Relaxed structures from a DFT study of a Ga vacancy near the interface of pseudomorphic Al0.25Ga0.75N on GaN(0001)

They can include metastable forms and reference structures, such as a clean host or a free molecule. Learned potentials proposed many of the starting structures, and made any amorphous part.

A periodic cell (Al20Ga139N160, charge +1), relaxed in r2SCAN:
319
Lattice="12.7344 0 0 0 11.0283 0 0 0 25.7721" pbc="T T T"
N 0.014 1.843 0.714
N 3.199 1.842 0.662
N 6.381 1.847 0.701
N 9.563 1.843 0.663
N 1.606 4.597 0.711
N 4.794 4.6 0.699
N 7.971 4.6 0.704
N 11.157 4.597 0.709
N 0.016 7.355 0.667
N 3.202 7.357 0.704
N 6.384 7.355 0.656
N 9.564 7.357 0.708
N 1.61 10.111 0.712
N 4.79 10.111 0.702
N 7.973 10.112 0.704
N 11.153 10.112 0.712
Ga 1.612 0.925 1.34
Ga 4.785 0.925 1.334
Ga 7.975 0.926 1.335
Ga 11.149 0.926 1.341
Ga 3.2 3.674 1.336
Ga 6.38 3.681 1.347
Ga 9.563 3.674 1.34
Ga 1.603 6.44 1.338
Ga 4.796 6.439 1.336
Ga 7.967 6.44 1.339
Ga 11.161 6.439 1.34
Ga 0.013 9.188 1.34
Ga 3.2 9.193 1.349
Ga 6.381 9.187 1.337
Ga 0.013 3.68 1.351
Ga 9.562 9.194 1.35
N 1.598 0.921 3.295
N 4.779 0.921 3.29
N 7.965 0.921 3.291
N 11.143 0.921 3.295
N 0.003 3.678 3.302
N 3.189 3.676 3.291
N 6.372 3.678 3.298
N 9.554 3.675 3.294
N 1.595 6.436 3.293
N 4.782 6.436 3.291
N 7.961 6.435 3.293
N 11.148 6.435 3.294
N 0.003 9.189 3.295
N 3.188 9.191 3.3
N 6.372 9.188 3.291
N 9.554 9.191 3.301
Ga 0.003 1.838 3.934
Ga 3.188 1.839 3.934
Ga 6.371 1.838 3.931
Ga 9.553 1.839 3.938
Ga 1.596 4.597 3.932
Ga 4.779 4.597 3.932
Ga 7.963 4.597 3.934
Ga 11.144 4.597 3.935
Ga 0.003 7.353 3.937
Ga 3.187 7.352 3.933
Ga 6.371 7.353 3.937
Ga 9.554 7.352 3.935
Ga 1.594 10.11 3.933
Ga 4.78 10.111 3.932
Ga 7.961 10.111 3.933
Ga 11.146 10.11 3.935
N 3.178 1.837 5.888
N 6.363 1.837 5.888
N 9.545 1.837 5.894
N 12.727 1.837 5.891
N 1.585 4.594 5.889
N 4.771 4.595 5.889
N 7.955 4.595 5.891
N 11.135 4.595 5.892
N 3.177 7.35 5.89
N 6.362 7.351 5.893
N 9.544 7.351 5.892
N 12.726 7.351 5.893
N 1.584 10.107 5.89
N 4.771 10.108 5.889
N 7.954 10.107 5.891
N 11.136 10.107 5.892
Ga 1.584 0.918 6.524
Ga 4.77 0.918 6.523
Ga 7.953 0.916 6.528
Ga 11.136 0.916 6.529
Ga 3.176 3.676 6.523
Ga 6.362 3.675 6.526
Ga 9.544 3.675 6.53
Ga 12.726 3.675 6.527
Ga 1.583 6.432 6.527
Ga 4.768 6.432 6.525
Ga 7.953 6.431 6.529
Ga 11.133 6.432 6.531
Ga 3.176 9.189 6.524
Ga 6.362 9.19 6.528
Ga 9.543 9.187 6.531
Ga 12.726 9.188 6.53
N 1.575 0.916 8.481
N 4.761 0.916 8.48
N 7.946 0.912 8.486
N 11.127 0.911 8.488
N 3.167 3.674 8.479
N 6.355 3.673 8.486
N 9.536 3.673 8.49
N 12.716 3.673 8.488
N 1.57 6.431 8.485
N 4.758 6.431 8.484
N 7.942 6.43 8.489
N 11.121 6.43 8.491
N 3.166 9.188 8.484
N 6.354 9.187 8.488
N 9.534 9.182 8.494
N 12.714 9.184 8.49
Ga 3.167 1.835 9.11
Ga 6.353 1.832 9.115
Ga 9.536 1.833 9.119
Ga 12.717 1.833 9.118
Ga 1.576 4.592 9.117
Ga 4.758 4.591 9.113
Ga 7.945 4.593 9.124
Ga 11.125 4.595 9.127
Ga 3.162 7.348 9.113
Ga 6.35 7.348 9.117
Ga 9.53 7.345 9.131
Ga 12.711 7.346 9.125
Ga 1.571 10.107 9.115
Ga 4.759 10.108 9.113
Ga 7.945 10.104 9.126
Ga 11.123 10.102 9.129
N 3.161 1.834 11.066
N 6.349 1.828 11.073
N 9.529 1.831 11.075
N 12.709 1.829 11.078
N 1.57 4.591 11.076
N 4.751 4.591 11.072
N 7.94 4.595 11.088
N 11.117 4.598 11.091
N 3.149 7.346 11.074
N 6.339 7.346 11.082
N 9.512 7.336 11.102
N 12.693 7.342 11.089
N 1.559 10.106 11.075
N 4.753 10.107 11.074
N 7.939 10.098 11.094
N 11.11 10.095 11.095
Ga 1.571 0.916 11.708
Ga 4.751 0.92 11.704
Ga 7.939 0.914 11.715
Ga 11.117 0.91 11.716
Ga 3.16 3.67 11.706
Ga 6.346 3.669 11.7
Ga 9.529 3.666 11.721
Ga 12.711 3.67 11.703
Ga 1.555 6.427 11.712
Ga 4.739 6.427 11.694
Ga 7.919 6.423 11.732
Ga 11.102 6.429 11.742
Ga 3.154 9.188 11.692
Ga 6.338 9.187 11.704
Ga 9.523 9.169 11.732
Ga 12.708 9.181 11.719
N 6.341 3.67 13.64
N 3.147 9.19 13.639
N 1.602 0.935 13.671
N 4.719 0.938 13.664
N 7.966 0.921 13.681
N 11.088 0.913 13.679
N 3.16 3.642 13.668
N 9.532 3.627 13.675
N 12.709 3.67 13.654
N 1.508 6.445 13.676
N 4.751 6.45 13.668
N 7.846 6.443 13.735
N 11.094 6.452 13.74
N 9.511 9.14 13.711
N 12.703 9.143 13.684
N 6.327 9.154 13.683
Al 6.283 7.361 14.233
Al 3.163 1.841 14.269
Ga 6.343 1.837 14.285
Al 9.53 1.823 14.279
Ga 12.712 1.827 14.283
Ga 1.568 4.589 14.284
Ga 4.756 4.587 14.276
Ga 7.931 4.569 14.339
Ga 11.116 4.575 14.298
Al 12.686 7.345 14.291
Ga 3.126 7.358 14.278
Ga 1.56 10.109 14.284
Ga 4.727 10.12 14.277
Ga 7.927 10.102 14.297
Ga 11.113 10.088 14.297
Ga 9.445 7.304 14.357
N 9.551 1.781 16.172
N 3.179 1.857 16.165
N 6.343 1.864 16.241
N 12.723 1.858 16.242
N 7.951 4.444 16.222
N 1.557 4.574 16.242
N 4.827 4.635 16.228
N 12.691 7.341 16.189
N 3.148 7.401 16.228
N 1.593 10.096 16.242
N 4.705 10.101 16.228
N 11.176 4.558 16.258
N 7.937 10.029 16.253
N 11.078 10.038 16.257
N 9.377 7.257 16.528
Ga 1.599 0.93 16.844
Ga 4.758 0.924 16.838
Ga 7.934 0.909 16.836
Ga 11.134 0.899 16.848
Ga 9.541 3.642 16.823
Al 0.01 3.657 16.846
Ga 3.201 3.7 16.835
Al 6.383 3.697 16.814
Ga 1.586 6.428 16.847
Ga 4.854 6.547 16.756
Ga 6.283 9.069 16.776
Al 3.155 9.198 16.83
Ga 11.19 6.366 16.927
Al 9.509 9.229 16.911
Ga 12.724 9.175 16.864
N 8.205 6.728 17.109
N 8.156 6.614 18.474
N 0.033 3.676 18.736
N 6.39 3.699 18.713
N 4.868 6.468 18.737
N 3.202 9.198 18.72
N 1.649 0.945 18.8
N 4.761 0.946 18.796
N 8.007 0.946 18.793
N 11.139 0.947 18.804
N 3.214 3.649 18.791
N 9.597 3.64 18.793
N 11.266 6.439 18.849
N 1.607 6.455 18.801
N 0.025 9.156 18.816
N 6.388 9.157 18.752
N 9.59 9.237 18.771
Al 6.389 7.381 19.32
Ga 0.031 1.849 19.414
Al 3.206 1.849 19.402
Ga 6.381 1.847 19.398
Al 9.576 1.829 19.403
Ga 7.996 4.513 19.353
Ga 1.618 4.595 19.41
Ga 4.803 4.613 19.377
Ga 11.195 4.576 19.434
Al 0.075 7.363 19.433
Ga 3.23 7.369 19.384
Ga 9.708 7.419 19.423
Ga 1.625 10.117 19.412
Ga 4.786 10.113 19.387
Ga 7.971 10.122 19.405
Ga 11.186 10.137 19.434
N 6.436 7.344 21.207
N 3.211 1.846 21.289
N 9.574 1.845 21.288
N 6.394 1.89 21.349
N 4.836 4.591 21.334
N 7.959 4.608 21.294
N 0.044 7.362 21.311
N 3.231 7.396 21.342
N 9.593 7.399 21.349
N 4.777 10.092 21.344
N 0.027 1.882 21.368
N 1.589 4.582 21.363
N 11.208 4.578 21.377
N 1.656 10.098 21.364
N 8.016 10.098 21.354
N 11.143 10.102 21.378
Al 6.391 3.692 21.944
Ga 4.829 6.445 21.942
Ga 6.398 9.181 21.947
Ga 1.628 0.93 21.975
Ga 4.796 0.928 21.962
Ga 7.987 0.933 21.968
Ga 11.163 0.936 21.982
Al 0.035 3.679 21.982
Ga 3.215 3.676 21.965
Ga 9.581 3.675 21.963
Ga 1.632 6.441 21.975
Ga 7.995 6.449 21.958
Ga 11.196 6.44 21.981
Ga 0.035 9.194 21.986
Al 3.216 9.196 21.963
Al 9.579 9.207 21.971
N 6.396 3.688 23.835
N 1.65 0.945 23.926
N 4.765 0.944 23.915
N 8.014 0.944 23.918
N 11.128 0.948 23.93
N 3.212 3.643 23.918
N 9.567 3.644 23.913
N 0.025 3.682 23.868
N 1.587 6.459 23.925
N 4.844 6.463 23.898
N 7.95 6.459 23.903
N 11.202 6.46 23.927
N 6.391 9.147 23.902
N 0.024 9.157 23.933
N 3.208 9.195 23.853
N 9.572 9.195 23.857
Ga 0.023 1.847 24.538
Al 3.208 1.844 24.537
Al 9.568 1.844 24.539
Ga 6.388 1.852 24.522
Ga 1.615 4.598 24.534
Ga 4.806 4.602 24.519
Ga 7.976 4.6 24.529
Ga 11.168 4.597 24.533
Al 0.028 7.358 24.544
Ga 3.215 7.363 24.526
Al 6.393 7.357 24.533
Ga 9.575 7.364 24.532
Ga 1.622 10.113 24.535
Ga 4.796 10.11 24.523
Ga 7.981 10.111 24.526
Ga 11.16 10.114 24.536

A periodic cell (Al20Ga139N160, charge +4, net moment 1 μB), relaxed in HSE06:
319
Lattice="12.7344 0 0 0 11.0283 0 0 0 25.7721" pbc="T T T"
N 0.011 1.841 0.722
N 3.196 1.839 0.677
N 6.379 1.843 0.725
N 9.56 1.84 0.68
N 1.603 4.595 0.723
N 4.79 4.599 0.717
N 7.968 4.599 0.717
N 11.155 4.596 0.722
N 0.012 7.352 0.676
N 3.2 7.354 0.717
N 6.382 7.352 0.668
N 9.559 7.354 0.715
N 1.607 10.109 0.722
N 4.789 10.107 0.716
N 7.97 10.107 0.715
N 11.15 10.108 0.72
Ga 1.608 0.923 1.352
Ga 4.781 0.92 1.352
Ga 7.974 0.92 1.353
Ga 11.149 0.922 1.352
Ga 0.011 3.676 1.364
Ga 3.196 3.672 1.352
Ga 6.378 3.68 1.366
Ga 9.56 3.672 1.353
Ga 1.6 6.438 1.351
Ga 4.794 6.438 1.353
Ga 7.964 6.438 1.355
Ga 11.158 6.438 1.352
Ga 0.011 9.185 1.35
Ga 3.197 9.19 1.364
Ga 6.379 9.183 1.352
Ga 9.56 9.19 1.364
N 1.598 0.919 3.302
N 4.779 0.916 3.303
N 7.965 0.916 3.304
N 11.145 0.919 3.302
N 0.004 3.676 3.309
N 3.191 3.675 3.303
N 6.372 3.678 3.313
N 9.553 3.675 3.304
N 1.596 6.435 3.302
N 4.784 6.435 3.306
N 7.96 6.435 3.307
N 11.147 6.435 3.303
N 0.004 9.188 3.3
N 3.19 9.188 3.313
N 6.372 9.184 3.305
N 9.553 9.188 3.312
Ga 0.004 1.836 3.935
Ga 3.187 1.837 3.936
Ga 6.371 1.835 3.933
Ga 9.556 1.837 3.938
Ga 1.596 4.595 3.934
Ga 4.778 4.597 3.94
Ga 7.965 4.597 3.941
Ga 11.146 4.595 3.934
Ga 3.189 7.349 3.94
Ga 9.554 7.35 3.941
Ga 0.004 7.353 3.937
Ga 6.372 7.351 3.947
Ga 1.594 10.109 3.934
Ga 4.782 10.107 3.939
Ga 7.961 10.107 3.94
Ga 11.148 10.109 3.934
N 3.181 1.835 5.893
N 6.366 1.835 5.891
N 9.55 1.835 5.895
N 12.732 1.836 5.893
N 1.588 4.593 5.892
N 4.772 4.598 5.904
N 7.958 4.598 5.905
N 11.141 4.594 5.892
N 3.184 7.347 5.904
N 9.545 7.348 5.904
N 6.365 7.35 5.913
N 12.731 7.351 5.894
N 1.588 10.107 5.892
N 4.778 10.104 5.903
N 7.954 10.104 5.904
N 11.141 10.107 5.893
Ga 1.587 0.916 6.515
Ga 4.772 0.919 6.511
Ga 7.957 0.919 6.513
Ga 11.142 0.915 6.517
Ga 3.175 3.673 6.512
Ga 6.364 3.671 6.512
Ga 9.554 3.673 6.515
Ga 12.731 3.673 6.517
Ga 1.584 6.429 6.515
Ga 4.773 6.433 6.53
Ga 7.955 6.432 6.531
Ga 11.142 6.429 6.515
Ga 3.177 9.19 6.513
Ga 6.365 9.186 6.532
Ga 9.552 9.19 6.516
Ga 12.731 9.188 6.518
N 1.58 0.915 8.48
N 4.765 0.919 8.477
N 7.953 0.917 8.48
N 11.137 0.912 8.483
N 3.167 3.671 8.476
N 6.359 3.667 8.481
N 9.549 3.672 8.481
N 12.723 3.673 8.486
N 1.575 6.428 8.481
N 4.771 6.434 8.522
N 7.944 6.433 8.525
N 11.134 6.428 8.481
N 3.169 9.189 8.481
N 6.361 9.18 8.525
N 9.548 9.188 8.485
N 12.723 9.184 8.486
Ga 3.168 1.833 9.091
Ga 6.359 1.826 9.093
Ga 9.55 1.833 9.092
Ga 12.725 1.835 9.1
Ga 1.579 4.591 9.099
Ga 4.76 4.573 9.082
Ga 7.955 4.572 9.085
Ga 11.136 4.595 9.104
Ga 6.356 7.348 9.12
Ga 12.72 7.348 9.103
Ga 3.153 7.355 9.087
Ga 9.558 7.355 9.092
Ga 1.574 10.109 9.098
Ga 4.751 10.116 9.086
Ga 7.968 10.116 9.092
Ga 11.139 10.107 9.106
N 3.161 1.83 11.061
N 6.355 1.822 11.067
N 9.549 1.83 11.062
N 12.72 1.833 11.072
N 1.575 4.595 11.073
N 4.748 4.562 11.054
N 7.954 4.56 11.06
N 11.129 4.604 11.082
N 12.707 7.349 11.079
N 3.135 7.354 11.061
N 9.556 7.355 11.069
N 1.569 10.106 11.071
N 4.743 10.121 11.059
N 7.97 10.122 11.071
N 11.13 10.102 11.084
N 6.349 7.346 11.277
Ga 4.664 6.375 11.621
Ga 8.028 6.374 11.624
Ga 6.354 9.289 11.628
Ga 1.572 0.913 11.687
Ga 4.748 0.931 11.682
Ga 7.96 0.935 11.686
Ga 11.135 0.913 11.691
Ga 3.148 3.654 11.684
Ga 6.348 3.657 11.66
Ga 9.559 3.654 11.682
Ga 12.718 3.67 11.681
Ga 1.548 6.426 11.694
Ga 11.132 6.433 11.715
Ga 3.155 9.192 11.673
Ga 9.548 9.184 11.697
Ga 12.721 9.184 11.697
Al 6.337 7.345 13.51
N 6.34 3.665 13.624
N 12.712 3.677 13.647
N 4.748 6.427 13.645
N 3.167 9.184 13.64
N 1.604 0.929 13.662
N 4.728 0.93 13.662
N 7.979 0.939 13.668
N 11.101 0.925 13.667
N 3.16 3.635 13.662
N 9.544 3.634 13.657
N 1.522 6.449 13.676
N 7.918 6.415 13.653
N 11.107 6.464 13.726
N 12.718 9.149 13.673
N 6.356 9.181 13.653
N 9.527 9.164 13.687
Al 3.16 1.829 14.239
Al 9.55 1.833 14.245
Ga 4.754 4.575 14.231
Ga 7.938 4.569 14.211
Ga 3.145 7.354 14.238
Ga 4.75 10.105 14.238
Ga 7.952 10.12 14.249
Ga 6.348 1.829 14.251
Ga 12.723 1.836 14.263
Ga 1.568 4.59 14.261
Ga 11.127 4.591 14.271
Ga 9.467 7.339 14.3
Al 12.695 7.356 14.267
Ga 1.573 10.108 14.266
Ga 11.137 10.105 14.266
N 3.164 1.826 16.146
N 7.927 4.307 16.147
N 9.573 1.833 16.156
N 0.003 1.875 16.231
N 6.346 1.854 16.231
N 1.552 4.583 16.234
N 4.79 4.559 16.214
N 11.169 4.589 16.248
N 3.161 7.388 16.218
N 12.675 7.357 16.176
N 1.622 10.081 16.235
N 4.739 10.077 16.217
N 8.003 10.128 16.23
N 11.116 10.084 16.234
N 9.376 7.355 16.445
Ga 1.583 0.909 16.842
Ga 11.164 0.924 16.84
Ga 4.728 0.95 16.833
Ga 7.986 0.996 16.84
Ga 3.127 3.623 16.838
Al 6.314 3.637 16.841
Ga 9.607 3.645 16.844
Al 0.003 3.668 16.84
Ga 1.515 6.431 16.841
Al 3.17 9.191 16.845
Ga 4.459 6.248 16.93
Ga 11.162 6.399 16.912
Ga 0.004 9.188 16.856
Al 9.566 9.302 16.889
Ga 6.38 9.546 16.943
N 8.161 7.081 17.066
N 8.101 6.902 18.315
N 0.02 3.686 18.73
N 6.369 3.679 18.722
N 3.201 9.195 18.726
N 1.642 0.944 18.793
N 4.741 0.942 18.785
N 8.008 0.962 18.795
N 11.15 0.951 18.791
N 3.205 3.649 18.788
N 9.595 3.632 18.794
N 11.242 6.446 18.831
N 1.596 6.457 18.79
N 4.843 6.455 18.755
N 0.026 9.157 18.805
N 6.376 9.214 18.788
N 9.599 9.268 18.75
Al 6.346 7.422 19.322
Al 3.184 1.847 19.422
Ga 6.354 1.799 19.43
Al 9.605 1.804 19.425
Ga 0.033 1.861 19.426
Ga 1.601 4.597 19.425
Ga 4.788 4.574 19.449
Al 0.06 7.368 19.437
Ga 3.179 7.391 19.439
Ga 9.727 7.458 19.421
Ga 1.613 10.122 19.426
Ga 4.735 10.133 19.448
Ga 11.204 10.147 19.443
Ga 7.978 4.245 19.513
Ga 11.198 4.59 19.455
Ga 8.015 10.148 19.459
N 6.42 7.345 21.188
N 3.206 1.844 21.295
N 9.571 1.844 21.295
N 0.032 7.359 21.306
N 9.573 7.395 21.328
N 0.022 1.882 21.368
N 6.385 1.882 21.361
N 1.582 4.583 21.364
N 4.828 4.584 21.364
N 7.948 4.575 21.353
N 11.198 4.579 21.38
N 3.218 7.394 21.361
N 1.65 10.096 21.366
N 4.766 10.093 21.369
N 8.013 10.102 21.373
N 11.139 10.099 21.375
Ga 1.62 0.928 21.996
Ga 4.779 0.929 22.004
Ga 7.988 0.936 22.006
Ga 11.164 0.93 22.004
Al 0.03 3.677 22
Ga 3.194 3.668 21.999
Al 6.365 3.672 22.01
Ga 9.602 3.659 22.02
Ga 1.611 6.438 22.002
Ga 4.819 6.447 21.973
Ga 11.187 6.442 21.997
Ga 7.98 6.454 21.966
Ga 0.03 9.188 22.003
Al 3.201 9.196 21.998
Ga 6.392 9.181 21.975
Al 9.579 9.204 21.993
N 1.644 0.942 23.934
N 4.76 0.94 23.935
N 8.008 0.942 23.936
N 11.123 0.943 23.937
N 3.204 3.641 23.933
N 9.566 3.64 23.939
N 0.019 3.68 23.875
N 6.385 3.679 23.872
N 1.58 6.456 23.935
N 4.838 6.459 23.909
N 7.942 6.454 23.898
N 11.193 6.458 23.929
N 6.386 9.143 23.91
N 0.019 9.155 23.938
N 3.202 9.192 23.871
N 9.568 9.189 23.864
Ga 4.789 10.104 24.549
Ga 7.98 10.104 24.548
Ga 0.018 1.846 24.557
Al 3.199 1.84 24.563
Ga 6.383 1.844 24.562
Al 9.567 1.837 24.569
Ga 1.605 4.595 24.558
Ga 4.796 4.6 24.552
Ga 7.97 4.598 24.554
Ga 11.169 4.597 24.558
Al 0.02 7.357 24.561
Ga 3.206 7.361 24.55
Al 6.388 7.353 24.553
Ga 9.568 7.36 24.55
Ga 1.615 10.111 24.557
Ga 11.155 10.108 24.554

A periodic cell (Al20Ga139N160, charge +3), relaxed in HSE06:
319
Lattice="12.7344 0 0 0 11.0283 0 0 0 25.7721" pbc="T T T"
N 0.012 1.838 0.72
N 3.197 1.837 0.675
N 6.379 1.841 0.72
N 9.561 1.838 0.676
N 1.603 4.593 0.72
N 4.79 4.596 0.713
N 7.968 4.596 0.713
N 11.155 4.593 0.718
N 0.012 7.349 0.674
N 6.382 7.349 0.665
N 3.2 7.351 0.715
N 9.559 7.351 0.712
N 1.608 10.106 0.721
N 4.789 10.104 0.714
N 7.971 10.105 0.712
N 11.15 10.106 0.718
Ga 1.608 0.92 1.35
Ga 4.781 0.918 1.348
Ga 7.974 0.918 1.348
Ga 11.149 0.92 1.349
Ga 3.196 3.67 1.349
Ga 9.56 3.67 1.349
Ga 1.6 6.435 1.348
Ga 4.794 6.436 1.35
Ga 11.158 6.435 1.348
Ga 0.011 9.182 1.347
Ga 6.379 9.181 1.348
Ga 0.011 3.674 1.361
Ga 6.378 3.677 1.361
Ga 7.965 6.435 1.351
Ga 3.197 9.187 1.362
Ga 9.56 9.188 1.36
N 1.598 0.917 3.3
N 4.779 0.914 3.3
N 7.965 0.914 3.3
N 11.145 0.917 3.3
N 0.004 3.673 3.307
N 3.191 3.672 3.301
N 6.372 3.675 3.309
N 9.553 3.672 3.3
N 1.596 6.432 3.3
N 4.784 6.432 3.303
N 7.96 6.432 3.303
N 11.147 6.432 3.3
N 0.004 9.185 3.299
N 3.19 9.186 3.311
N 6.372 9.182 3.302
N 9.553 9.186 3.309
Ga 0.004 1.834 3.935
Ga 3.188 1.834 3.936
Ga 6.372 1.833 3.932
Ga 9.555 1.834 3.937
Ga 1.596 4.593 3.934
Ga 4.779 4.595 3.939
Ga 7.964 4.594 3.94
Ga 11.146 4.593 3.934
Ga 0.004 7.35 3.937
Ga 3.189 7.347 3.94
Ga 6.372 7.349 3.946
Ga 9.554 7.347 3.94
Ga 1.594 10.106 3.934
Ga 4.782 10.104 3.939
Ga 7.961 10.105 3.94
Ga 11.148 10.106 3.934
N 3.181 1.833 5.892
N 6.366 1.833 5.889
N 9.55 1.833 5.893
N 12.731 1.833 5.893
N 1.587 4.591 5.891
N 4.772 4.595 5.901
N 7.958 4.595 5.901
N 11.141 4.591 5.89
N 3.184 7.344 5.902
N 6.365 7.348 5.909
N 9.545 7.345 5.901
N 12.731 7.348 5.893
N 1.587 10.104 5.892
N 4.778 10.102 5.902
N 7.954 10.102 5.902
N 11.141 10.104 5.892
Ga 1.587 0.914 6.519
Ga 4.773 0.917 6.516
Ga 7.957 0.916 6.517
Ga 11.141 0.913 6.521
Ga 3.176 3.671 6.516
Ga 6.365 3.669 6.515
Ga 9.553 3.671 6.518
Ga 12.73 3.671 6.521
Ga 1.584 6.426 6.519
Ga 4.774 6.43 6.534
Ga 7.954 6.43 6.534
Ga 11.141 6.426 6.519
Ga 3.177 9.187 6.517
Ga 6.366 9.183 6.536
Ga 9.551 9.187 6.52
Ga 12.73 9.185 6.523
N 1.58 0.912 8.481
N 4.766 0.916 8.477
N 7.953 0.915 8.48
N 11.136 0.909 8.484
N 3.168 3.669 8.477
N 6.358 3.665 8.478
N 9.549 3.67 8.479
N 12.722 3.671 8.487
N 1.575 6.426 8.482
N 4.771 6.432 8.518
N 7.943 6.431 8.518
N 11.133 6.426 8.481
N 3.169 9.186 8.483
N 6.361 9.177 8.522
N 9.546 9.185 8.486
N 12.723 9.181 8.487
Ga 3.169 1.831 9.098
Ga 6.359 1.826 9.101
Ga 9.548 1.832 9.102
Ga 12.724 1.832 9.107
Ga 1.578 4.589 9.106
Ga 4.762 4.572 9.09
Ga 7.954 4.572 9.093
Ga 11.133 4.592 9.113
Ga 6.358 7.344 9.136
Ga 12.718 7.345 9.111
Ga 3.155 7.35 9.094
Ga 9.554 7.35 9.101
Ga 1.574 10.106 9.105
Ga 4.754 10.113 9.093
Ga 7.966 10.113 9.101
Ga 11.137 10.105 9.114
N 3.162 1.827 11.063
N 6.355 1.822 11.068
N 9.547 1.83 11.064
N 12.719 1.831 11.074
N 1.574 4.591 11.076
N 4.75 4.561 11.057
N 7.953 4.56 11.055
N 11.125 4.601 11.084
N 3.137 7.35 11.065
N 9.552 7.35 11.071
N 12.705 7.345 11.083
N 1.569 10.102 11.073
N 4.745 10.118 11.063
N 7.968 10.118 11.075
N 11.128 10.099 11.086
N 6.349 7.342 11.243
Ga 4.674 6.376 11.631
Ga 6.355 9.274 11.638
Ga 1.572 0.911 11.695
Ga 4.753 0.93 11.693
Ga 7.959 0.934 11.697
Ga 11.131 0.912 11.7
Ga 3.151 3.653 11.692
Ga 6.355 3.659 11.682
Ga 9.55 3.656 11.707
Ga 12.714 3.668 11.691
Ga 1.548 6.423 11.702
Ga 8.023 6.366 11.65
Ga 11.127 6.429 11.727
Ga 3.156 9.189 11.681
Ga 9.545 9.178 11.707
Ga 12.719 9.181 11.705
N 6.342 3.666 13.627
N 4.75 6.426 13.649
N 7.917 6.409 13.649
Al 6.343 7.336 13.564
N 3.167 9.18 13.644
N 1.603 0.924 13.665
N 4.729 0.926 13.666
N 7.978 0.938 13.671
N 11.101 0.921 13.669
N 3.158 3.632 13.665
N 9.541 3.633 13.661
N 12.71 3.674 13.651
N 1.521 6.446 13.68
N 11.103 6.462 13.731
N 12.718 9.145 13.677
N 6.356 9.175 13.659
N 9.527 9.161 13.691
Al 3.161 1.825 14.245
Ga 4.761 4.566 14.243
Ga 3.145 7.349 14.247
Ga 4.75 10.104 14.247
Ga 6.351 1.839 14.271
Al 9.549 1.839 14.263
Ga 12.72 1.833 14.27
Ga 1.566 4.583 14.27
Ga 7.935 4.558 14.341
Ga 11.116 4.584 14.285
Ga 9.454 7.33 14.317
Al 12.69 7.35 14.275
Ga 1.572 10.103 14.273
Ga 7.955 10.123 14.258
Ga 11.135 10.102 14.275
N 3.161 1.816 16.15
N 6.333 1.844 16.241
N 9.588 1.821 16.163
N 0.006 1.868 16.236
N 7.918 4.441 16.211
N 4.788 4.542 16.217
N 1.55 4.573 16.24
N 12.672 7.349 16.182
N 3.164 7.378 16.224
N 1.624 10.073 16.24
N 4.74 10.065 16.222
N 8.005 10.131 16.234
N 11.123 10.079 16.24
N 11.163 4.579 16.254
N 9.373 7.372 16.457
Ga 1.583 0.905 16.844
Ga 11.156 0.928 16.841
Ga 4.735 0.951 16.836
Ga 7.987 1.013 16.832
Ga 3.138 3.617 16.837
Al 6.401 3.675 16.808
Ga 9.514 3.685 16.805
Al 12.723 3.665 16.841
Ga 1.513 6.421 16.842
Al 3.173 9.182 16.847
Ga 4.473 6.232 16.925
Ga 11.142 6.387 16.909
Ga 0.003 9.179 16.858
Al 9.567 9.305 16.892
Ga 6.387 9.539 16.942
N 8.149 7.126 17.083
N 8.095 6.931 18.33
N 0.022 3.682 18.734
N 6.366 3.667 18.722
N 3.201 9.19 18.73
N 1.642 0.939 18.798
N 4.737 0.939 18.791
N 11.154 0.948 18.798
N 8.009 0.962 18.796
N 3.203 3.645 18.792
N 9.599 3.625 18.792
N 11.243 6.443 18.833
N 1.598 6.453 18.793
N 4.846 6.454 18.755
N 0.028 9.153 18.81
N 6.373 9.222 18.794
N 9.604 9.272 18.757
Al 6.355 7.425 19.313
Al 3.185 1.845 19.42
Ga 6.354 1.805 19.419
Al 9.605 1.81 19.413
Ga 0.032 1.858 19.423
Ga 1.602 4.592 19.421
Ga 4.797 4.566 19.436
Ga 11.188 4.581 19.441
Al 0.059 7.362 19.434
Ga 3.184 7.384 19.434
Ga 9.727 7.455 19.416
Ga 1.614 10.117 19.424
Ga 4.736 10.133 19.446
Ga 11.206 10.147 19.442
Ga 7.979 4.253 19.48
Ga 8.016 10.152 19.454
N 6.42 7.345 21.187
N 3.205 1.842 21.298
N 9.572 1.84 21.294
N 7.948 4.576 21.34
N 0.033 7.356 21.307
N 9.575 7.394 21.329
N 0.024 1.879 21.37
N 6.384 1.878 21.36
N 1.583 4.58 21.365
N 4.828 4.582 21.36
N 11.199 4.577 21.377
N 3.219 7.391 21.361
N 1.651 10.093 21.368
N 4.765 10.09 21.372
N 8.014 10.1 21.374
N 11.141 10.097 21.378
Ga 1.62 0.925 21.992
Ga 4.781 0.928 21.998
Ga 7.988 0.935 21.998
Ga 11.163 0.929 21.998
Al 0.029 3.675 21.994
Ga 3.196 3.667 21.992
Al 6.369 3.671 21.996
Ga 9.598 3.658 22.004
Ga 1.612 6.435 21.996
Ga 4.822 6.443 21.964
Ga 7.981 6.449 21.956
Ga 11.186 6.437 21.989
Ga 0.03 9.185 21.999
Al 3.202 9.193 21.994
Ga 6.393 9.178 21.969
Al 9.58 9.202 21.988
N 1.645 0.939 23.934
N 4.76 0.938 23.934
N 8.009 0.94 23.933
N 11.124 0.941 23.936
N 3.204 3.638 23.931
N 9.565 3.638 23.933
N 0.019 3.678 23.873
N 6.386 3.677 23.865
N 1.581 6.453 23.933
N 4.839 6.457 23.906
N 7.943 6.452 23.895
N 11.193 6.455 23.926
N 6.386 9.141 23.908
N 0.02 9.152 23.938
N 3.202 9.189 23.87
N 9.569 9.187 23.863
Ga 4.797 4.597 24.544
Ga 7.97 4.596 24.545
Ga 3.207 7.358 24.545
Al 6.389 7.35 24.547
Ga 9.568 7.357 24.543
Ga 4.79 10.102 24.544
Ga 7.98 10.103 24.542
Ga 11.156 10.107 24.549
Ga 0.018 1.844 24.552
Al 3.2 1.838 24.558
Ga 6.383 1.843 24.553
Al 9.567 1.836 24.561
Ga 1.606 4.593 24.552
Ga 11.168 4.594 24.55
Al 0.02 7.354 24.556
Ga 1.616 10.108 24.553
